DFT results

Crystal	Symmetry	Method	N(E) within ~0.2 eV of EF [states/eV per atom]
MoSi	P2₁3, no. 198	optB86b-vdW	0.674
MgScPtSi	P6₃mc, no. 186	GGA-PBEsol	0.294